GaSb (F-43m, #216), in shear on (111) along [1-10], other stresses relaxed by r2SCAN meta-GGA => initial shear modulus 28.6 GPa
BP (F-43m, #216), in shear on (111) along [-1-12], other stresses relaxed by r2SCAN meta-GGA => initial shear modulus 159 GPa
W5Si3 (I4/mcm), W5Si3-type structure, in shear on (010) along [001], other stresses relaxed by r2SCAN meta-GGA => initial shear modulus 115 GPa
ZnSe (F-43m, #216), in shear on (111) along [1-10], other stresses relaxed by r2SCAN meta-GGA => initial shear modulus 23 GPa
ScAl3 (Pm-3m, #221), L12 structure, in shear on (001) along [100], other stresses relaxed by r2SCAN meta-GGA => initial shear modulus 87 GPa
HfS2 (P-3m1, #164), 1T polytype, in shear on (0001) along [1-100], other stresses relaxed by r2SCAN+rVV10 (remark: the indices depend on the axes' setting, which may be turned 180° about c from the usual one) => initial shear modulus 10.3 GPa
NbSi2 (P6_222, #180), C40 structure, in shear on (0001) along [01-10], other stresses relaxed by r2SCAN meta-GGA => initial shear modulus 146 GPa
AlAs (F-43m, #216), in shear on (001) along [100], other stresses relaxed by r2SCAN meta-GGA => initial shear modulus 58 GPa